Relaxed structures from a DFT study of interstitial H near the interface of SiO2 on the polar faces of 4H-SiC (model 3)

They can include metastable forms and reference structures, such as a clean host or a free molecule. Learned potentials proposed many of the starting structures, and made any amorphous part.

A periodic cell (C91H9O62Si119, charge -1), relaxed in HSE06:
281
Lattice="11.0972 0 0 -0.4268 11.089 0 -0.2774 0.1456 26.3739" pbc="T T T"
C 4.114 4.495 0.609
C 3.268 7.485 0.585
C 8.028 0.79 0.676
C 5.024 1.527 0.704
C 10.124 3.014 0.734
C 7.128 3.765 0.682
C 1.148 5.221 0.748
C 5.503 9.646 0.681
C 0.033 0.056 0.751
C 1.952 2.183 0.75
C 9.291 5.969 0.794
C 6.307 6.71 0.763
C 0.328 8.174 0.794
C 8.508 8.982 0.816
C 2.406 10.413 0.832
Si 3.708 2.751 1.245
Si 9.767 1.266 1.283
Si 6.731 2.028 1.317
Si 0.721 3.498 1.345
Si 8.843 4.244 1.328
Si 5.842 4.983 1.31
Si 2.859 5.741 1.27
Si 5.006 7.941 1.305
Si 4.181 10.886 1.288
Si -0.11 6.457 1.374
Si 8.024 7.205 1.352
Si 2.024 8.66 1.376
Si 10.225 9.447 1.413
Si 7.171 10.183 1.372
Si 1.621 0.545 1.626
C 9.725 1.277 3.199
C 6.723 2.022 3.2
C 3.717 2.761 3.165
C 0.743 3.499 3.23
C 8.85 4.237 3.216
C 5.854 4.98 3.193
C 2.881 5.731 3.175
C 8.012 7.216 3.23
C 5.004 7.942 3.195
C 7.162 10.164 3.237
C 4.164 10.888 3.196
C -0.102 6.46 3.251
C 2.036 8.666 3.257
C 10.173 9.427 3.283
C 1.611 0.543 3.411
Si 6.296 0.298 3.85
Si 8.435 2.51 3.84
Si 5.432 3.256 3.823
Si 2.455 4.002 3.831
Si 7.571 5.475 3.84
Si 4.579 6.216 3.833
Si 6.72 8.433 3.848
Si 3.341 1.048 3.89
Si 0.307 1.793 3.909
Si 10.561 4.736 3.864
Si 1.607 6.944 3.873
Si 9.722 7.696 3.881
Si 3.739 9.169 3.862
Si 0.765 9.886 3.947
Si 8.875 10.653 3.874
C 6.297 0.294 5.736
C 8.434 2.512 5.731
C 5.439 3.256 5.715
C 2.46 4 5.726
C 10.57 4.739 5.749
C 7.574 5.475 5.729
C 4.585 6.217 5.721
C 6.722 8.429 5.732
C 3.737 9.173 5.749
C 3.327 1.045 5.769
C 0.318 1.786 5.78
C 1.61 6.951 5.756
C 9.718 7.695 5.763
C 0.759 9.9 5.812
C 8.866 10.649 5.757
Si 1.609 0.551 6.408
Si 9.711 1.285 6.383
Si 6.72 2.022 6.35
Si 3.738 2.775 6.372
Si 0.756 3.512 6.384
Si 8.862 4.244 6.359
Si 5.862 4.984 6.351
Si 2.885 5.721 6.377
Si -0.096 6.465 6.39
Si 8.007 7.201 6.368
Si 5.016 7.937 6.365
Si 2.039 8.668 6.412
Si 10.14 9.416 6.41
Si 7.154 10.149 6.369
Si 4.168 10.893 6.386
C 6.718 2.019 8.225
C 3.731 2.773 8.246
C 8.871 4.249 8.232
C 5.859 4.986 8.229
C 8.015 7.203 8.242
C 5.017 7.935 8.238
C 7.156 10.141 8.249
C 1.604 0.551 8.293
C 9.715 1.28 8.251
C 0.76 3.509 8.261
C 2.882 5.724 8.255
C -0.09 6.475 8.269
C 2.035 8.673 8.289
C 10.141 9.423 8.287
C 4.159 10.89 8.26
Si 7.154 3.755 8.832
Si 10.987 0.057 8.929
Si 8.007 0.783 8.857
Si 4.998 1.536 8.871
Si 2.038 2.28 8.92
Si 10.146 3.004 8.872
Si 4.146 4.492 8.9
Si 1.179 5.234 8.911
Si 9.303 5.981 8.887
Si 6.309 6.713 8.863
Si 3.318 7.44 8.912
Si 0.324 8.2 8.942
Si 8.443 8.915 8.917
Si 5.444 9.657 8.88
Si 2.454 10.395 8.93
C 8.001 0.771 10.723
C 4.988 1.534 10.747
C 10.145 2.992 10.745
C 7.159 3.757 10.688
C 6.325 6.715 10.734
C 10.977 0.07 10.834
C 2.042 2.281 10.822
C 4.127 4.502 10.78
C 1.165 5.214 10.785
C 9.33 5.988 10.759
C 3.344 7.445 10.785
C 0.308 8.234 10.832
C 8.448 8.907 10.824
C 5.445 9.655 10.759
C 2.447 10.385 10.812
Si 6.716 2.023 11.266
Si 8.883 4.258 11.296
Si 5.858 4.987 11.289
Si 1.61 0.546 11.432
Si 9.664 1.297 11.418
Si 0.738 3.514 11.404
Si 8.031 7.152 11.424
Si 5.031 7.921 11.375
Si 7.152 10.141 11.375
Si 4.158 10.884 11.381
Si 3.756 2.791 11.459
Si 2.82 5.763 11.51
Si -0.037 6.496 11.487
Si 2.036 8.622 11.521
Si 10.144 9.44 11.502
H 1.655 6.974 12.157
C 6.715 1.999 13.073
C 8.903 4.253 13.117
C 5.858 4.987 13.103
C 7.14 10.115 13.248
C 1.6 0.599 13.316
C 9.608 1.308 13.342
C 0.708 3.527 13.288
C 8.015 7.11 13.348
C 5.023 7.884 13.254
C 4.196 10.888 13.264
C 3.796 2.775 13.439
C -0.116 6.483 13.406
C 2.896 5.642 13.477
C 2.091 8.775 13.46
C 10.152 9.464 13.467
Si 6.325 0.338 13.752
Si 0.238 1.806 13.83
Si 8.278 2.659 13.836
Si 6.735 8.355 13.822
Si 3.359 1.022 13.901
Si 5.646 3.303 13.864
Si 10.501 4.765 13.885
Si 7.533 5.265 13.855
Si 4.64 6.134 13.859
Si 1.646 7.002 13.937
Si 2.398 3.911 14.039
Si 9.695 7.686 14.014
Si 3.854 9.172 13.959
Si 8.78 10.666 13.978
Si 0.807 10.005 14.068
C 7.159 3.73 15.081
O 6.454 0.562 15.371
O 0.087 1.87 15.446
O 3.415 0.838 15.528
O 10.199 4.804 15.523
O 4.919 5.959 15.469
H 9.652 7.685 15.497
O 6.722 8.27 15.451
O 1.745 7.196 15.626
O 4.246 9.149 15.591
O 8.464 10.69 15.616
O 2.053 3.622 15.672
O 0.983 10.266 15.722
H 7.163 3.725 16.165
Si 7.115 11.106 16.427
Si 1.012 2.646 16.508
Si 5.568 8.75 16.474
Si 2.388 0.174 16.58
Si 10.528 4.878 17.095
Si 4.723 6.066 17.053
Si 1.857 6.772 17.166
O 1.702 1.45 17.333
O 6.315 9.956 17.264
O 3.184 5.908 17.448
O 7.91 1.199 17.451
O 0.014 3.427 17.515
O 0.601 5.87 17.496
O 5.24 7.542 17.5
O 5.497 4.871 17.801
O 2.722 10.546 17.804
O 9.343 5.483 18.033
O 1.821 7.859 18.378
Si 7.604 1.662 18.941
O 7.034 3.171 18.995
Si 5.729 4.103 19.193
Si 9.642 6.271 19.439
O 10.524 7.646 19.43
Si 2.589 10.533 19.41
O 4.475 3.177 19.634
O 6.534 0.681 19.676
Si 0.933 8.212 19.69
O 8.995 1.595 19.77
O 1.173 9.823 19.831
O 3.842 9.62 19.91
O 8.191 6.69 19.998
O 3.073 0.935 20.063
O 6.007 5.212 20.334
O 10.417 5.186 20.377
O 5.892 7.867 20.505
Si 3.853 2.178 20.756
Si 6.79 6.553 20.772
Si 4.789 8.934 21.023
O 1.393 7.617 21.142
Si 6.285 0.6 21.284
Si 9.058 1.675 21.374
O 5.033 1.538 21.665
O 5.595 10.158 21.733
O 2.932 3.046 21.755
O 9.443 3.164 21.813
Si 10.364 4.482 21.823
O 10.118 0.639 22.003
O 7.607 1.236 21.968
O 3.833 8.127 22.035
O 2.806 5.696 22.094
Si 2.488 7.275 22.283
O 0.708 4.14 22.438
O 7.128 6.381 22.351
Si 2.307 4.252 22.622
O 9.643 5.518 22.81
O 8.762 9.627 23.274
Si 8.252 5.986 23.429
Si 9.5 11.057 23.452
O 2.036 7.599 23.844
O -0.129 11.047 24.122
O 2.709 4.187 24.204
O 8.666 7.271 24.296
Si 8.068 8.735 24.431
O 9.015 0.82 24.466
O 7.736 4.922 24.499
O 6.463 8.631 24.532
O 5.268 4.112 24.623
O 7.149 2.434 24.672
O 3.973 9.102 24.69
O 5.952 11.108 24.68
O 4.077 6.396 24.764
Si 3.175 7.726 25.049
Si 3.911 4.815 25.117
Si 7.586 0.994 25.201
Si 6.749 3.875 25.207
Si 5.389 9.675 25.204
Si 0.819 0.401 25.576
O 1.361 1.971 25.723
O 8.55 9.413 25.806
O 1.74 10.56 25.798
H 4.753 1.656 25.981
H 9.881 3.183 26.011
H 0.816 5.358 26.024
H 6.048 6.856 26.043
H 9.045 6.131 26.079
H 0.048 8.331 26.071

A periodic cell (C91H9O62Si119, charge -1), relaxed in HSE06:
281
Lattice="11.0972 0 0 -0.4268 11.089 0 -0.2774 0.1456 26.3739" pbc="T T T"
C 4.116 4.494 0.607
C 3.273 7.483 0.588
C 0.036 0.055 0.749
C 8.031 0.789 0.674
C 5.027 1.525 0.703
C 1.955 2.182 0.748
C 10.127 3.013 0.73
C 7.13 3.764 0.679
C 1.152 5.221 0.746
C 5.507 9.645 0.68
C 9.294 5.968 0.791
C 6.31 6.71 0.761
C 0.332 8.173 0.792
C 8.511 8.981 0.814
C 2.41 10.412 0.83
Si 3.711 2.75 1.242
Si 9.77 1.265 1.281
Si 6.734 2.027 1.315
Si 0.725 3.497 1.342
Si 8.846 4.243 1.324
Si 5.844 4.982 1.308
Si 2.862 5.74 1.27
Si 8.027 7.205 1.35
Si 5.01 7.941 1.306
Si 4.185 10.884 1.286
Si -0.107 6.456 1.371
Si 2.028 8.659 1.375
Si 10.228 9.446 1.411
Si 7.175 10.183 1.371
Si 1.624 0.544 1.623
C 9.729 1.275 3.197
C 6.727 2.021 3.197
C 3.721 2.76 3.162
C 0.746 3.498 3.227
C 8.854 4.236 3.211
C 5.857 4.98 3.191
C 2.884 5.73 3.174
C -0.098 6.459 3.248
C 8.015 7.217 3.227
C 5.008 7.941 3.196
C 7.166 10.162 3.238
C 4.168 10.887 3.195
C 2.04 8.666 3.256
C 10.177 9.426 3.28
C 1.614 0.542 3.409
Si 6.3 0.297 3.849
Si 8.439 2.509 3.838
Si 5.436 3.255 3.819
Si 2.458 4.001 3.829
Si 7.577 5.475 3.835
Si 4.583 6.215 3.832
Si 6.722 8.432 3.85
Si 3.345 1.047 3.886
Si 0.311 1.793 3.907
Si 10.565 4.736 3.86
Si 1.61 6.944 3.871
Si 9.725 7.696 3.878
Si 3.742 9.168 3.863
Si 0.768 9.884 3.945
Si 8.879 10.652 3.874
C 6.302 0.294 5.735
C 8.438 2.511 5.729
C 5.444 3.256 5.71
C 2.464 4 5.723
C 10.575 4.739 5.745
C 7.582 5.476 5.721
C 4.588 6.217 5.72
C 6.721 8.428 5.736
C 3.331 1.044 5.764
C 0.322 1.786 5.779
C 1.613 6.95 5.755
C 9.72 7.696 5.76
C 3.741 9.173 5.751
C 0.763 9.897 5.809
C 8.87 10.647 5.759
Si 5.871 4.985 6.341
Si 1.612 0.549 6.4
Si 9.715 1.285 6.384
Si 6.724 2.022 6.35
Si 3.743 2.773 6.368
Si 0.76 3.514 6.384
Si 8.867 4.243 6.354
Si 2.889 5.72 6.375
Si -0.094 6.466 6.384
Si 8.009 7.2 6.364
Si 5.014 7.935 6.373
Si 2.043 8.667 6.412
Si 10.145 9.414 6.411
Si 7.157 10.148 6.37
Si 4.173 10.894 6.385
C 6.721 2.019 8.224
C 3.736 2.773 8.237
C 8.878 4.249 8.227
C 5.874 4.988 8.211
C 8.017 7.204 8.24
C 7.158 10.141 8.25
C 1.607 0.547 8.279
C 9.719 1.281 8.251
C 0.766 3.513 8.261
C 2.886 5.723 8.253
C -0.088 6.477 8.262
C 5.01 7.932 8.253
C 2.039 8.671 8.292
C 10.147 9.419 8.293
C 4.164 10.893 8.258
Si 7.161 3.755 8.828
Si 10.993 0.058 8.926
Si 8.01 0.785 8.858
Si 5 1.541 8.883
Si 2.042 2.274 8.91
Si 10.155 3.005 8.877
Si 4.167 4.492 8.875
Si 1.182 5.242 8.908
Si 9.304 5.981 8.874
Si 6.311 6.712 8.861
Si 3.307 7.43 8.936
Si 0.333 8.195 8.942
Si 8.445 8.916 8.915
Si 5.444 9.657 8.883
Si 2.46 10.399 8.915
C 8.003 0.773 10.723
C 10.163 2.997 10.745
C 7.174 3.758 10.685
C 4.194 4.505 10.733
C 6.324 6.722 10.733
C 10.981 0.065 10.83
C 4.979 1.552 10.755
C 2.034 2.255 10.786
C 1.156 5.261 10.784
C 9.318 5.99 10.752
C 3.294 7.411 10.832
C 8.457 8.908 10.821
C 5.441 9.651 10.761
C 2.457 10.399 10.803
C 0.337 8.216 10.856
Si 6.709 2.027 11.266
Si 8.894 4.246 11.293
Si 5.886 4.989 11.288
Si 1.61 0.557 11.425
Si 9.671 1.304 11.413
Si 0.785 3.527 11.423
Si -0.084 6.483 11.45
Si 8.024 7.162 11.422
Si 5.013 7.913 11.377
Si 7.153 10.143 11.371
Si 4.171 10.908 11.378
Si 3.702 2.849 11.503
Si 2.863 5.615 11.515
Si 2.061 8.685 11.483
Si 10.151 9.443 11.502
H 2.523 3.995 12.135
C 6.727 2.004 13.073
C 8.905 4.269 13.113
C 5.856 4.994 13.105
C 7.145 10.118 13.244
C 1.613 0.605 13.311
C 9.611 1.308 13.337
C 0.667 3.522 13.306
C 8.03 7.115 13.345
C 5.038 7.891 13.25
C 4.198 10.885 13.263
C -0.06 6.5 13.37
C 2.083 8.74 13.424
C 3.841 2.767 13.495
C 2.875 5.736 13.48
C 10.157 9.472 13.459
Si 6.329 0.344 13.749
Si 0.234 1.806 13.834
Si 8.289 2.667 13.833
Si 6.746 8.362 13.819
Si 3.378 1.028 13.919
Si 5.658 3.302 13.876
Si 10.508 4.772 13.879
Si 7.534 5.27 13.857
Si 4.64 6.155 13.855
Si 3.863 9.167 13.945
Si 2.394 3.926 13.96
Si 1.65 7.021 14.04
Si 9.716 7.694 13.993
Si 8.78 10.672 13.975
Si 0.809 10.011 14.051
C 7.176 3.738 15.081
O 6.454 0.562 15.368
O 0.09 1.845 15.449
O 6.723 8.269 15.447
O 3.428 0.807 15.541
O 10.207 4.87 15.514
O 4.911 5.953 15.466
H 9.692 7.671 15.475
O 2.039 3.637 15.638
O 4.237 9.134 15.582
O 8.463 10.686 15.613
O 1.709 7.238 15.687
O 0.991 10.254 15.704
H 7.177 3.731 16.166
Si 7.115 11.104 16.424
Si 1.022 2.658 16.481
Si 5.565 8.747 16.466
Si 2.377 0.171 16.581
Si 4.725 6.062 17.049
Si 10.526 4.887 17.091
Si 1.853 6.771 17.221
O 1.708 1.462 17.32
O 6.308 9.955 17.257
O 7.909 1.194 17.451
O 0.001 3.427 17.483
O 0.605 5.859 17.534
O 3.187 5.914 17.452
O 5.242 7.54 17.494
O 5.495 4.868 17.8
O 2.684 10.529 17.814
O 9.338 5.492 18.026
O 1.824 7.849 18.433
Si 7.6 1.658 18.939
O 7.029 3.166 18.996
Si 5.723 4.098 19.192
Si 9.629 6.27 19.438
O 10.509 7.648 19.442
Si 2.568 10.532 19.421
O 4.468 3.173 19.63
O 6.531 0.676 19.674
Si 0.912 8.215 19.727
O 8.991 1.593 19.77
O 3.827 9.623 19.915
O 1.155 9.825 19.857
O 8.175 6.688 19.991
O 3.059 0.937 20.064
O 5.997 5.207 20.335
O 10.402 5.182 20.374
O 5.872 7.86 20.506
Si 3.846 2.177 20.754
Si 6.777 6.55 20.771
Si 4.774 8.933 21.025
O 1.359 7.621 21.18
Si 6.28 0.596 21.281
Si 9.053 1.671 21.373
O 5.027 1.534 21.66
O 5.587 10.155 21.732
O 2.931 3.049 21.755
O 9.437 3.16 21.814
Si 10.356 4.479 21.822
O 10.116 0.636 22
O 7.602 1.23 21.967
O 3.814 8.132 22.038
O 2.797 5.699 22.096
O 7.122 6.382 22.348
Si 2.474 7.277 22.299
O 0.702 4.139 22.433
Si 2.301 4.253 22.621
O 9.636 5.514 22.809
O 8.765 9.624 23.272
Si 8.246 5.987 23.426
Si 9.503 11.055 23.45
O 2.032 7.595 23.862
O -0.126 11.047 24.119
O 2.704 4.189 24.204
O 8.665 7.27 24.293
Si 8.07 8.735 24.43
O 9.017 0.817 24.464
O 7.726 4.926 24.497
O 6.465 8.631 24.529
O 5.263 4.102 24.621
O 7.154 2.434 24.669
O 3.975 9.099 24.692
O 5.953 11.108 24.68
O 4.081 6.393 24.764
Si 3.91 4.813 25.116
Si 3.18 7.723 25.057
Si 7.589 0.993 25.199
Si 6.746 3.873 25.205
Si 5.392 9.675 25.204
Si 0.822 0.4 25.573
O 1.364 1.97 25.72
O 8.553 9.412 25.803
O 1.744 10.559 25.796
H 4.756 1.653 25.979
H 9.885 3.18 26.007
H 0.821 5.359 26.022
H 6.05 6.857 26.041
H 9.048 6.132 26.076
H 0.053 8.331 26.069
